Computed values

the SnMgAg₂Se₄(001) surface in #121 (a half-occupied layer of Ag termination above 2 Se) was studied in r²SCAN+rVV10, where its specific surface energy equals 0.3 J m-2.
Within DFT-r2SCAN, the cubic AlPt₃(110) surface (a half-occupied layer of PtAl termination above 2 Pt) is found to have a specific surface energy of 2.0 J m-2.
the CuZr₄Si₄(001) surface in #12 (a half-occupied layer of Cu termination above ZrSi) was studied in DFT-r2SCAN, where its specific surface energy equals 1.9 J m-2.
the Sn₄TiO₁₀(112) surface in #2 (5 O termination above Ti₂Sn₈O₁₀) was studied in DFT-r2SCAN, where its specific surface energy equals 1.1 J m-2.
the Mo₃U₂Si₄(010) surface in #14 (UMo termination above Si) was studied in DFT-r2SCAN, where its specific surface energy equals 2.1 J m-2.
the α-yttrium fluorosulfide(100) surface (YSF termination above YSF) was studied in DFT-r2SCAN, where its specific surface energy equals 0.9 J m-2.
the LiNa₃P₂O₇(010) surface in #20 (Li termination above a half-occupied layer of Na and 2 O) was studied in DFT-r2SCAN, where its specific surface energy equals 0.6 J m-2.
Within DFT-r2SCAN, the ZrCaGeO₅(102̄) surface in #2 (O termination above O and O) is found to have a specific surface energy of 1.0 J m-2.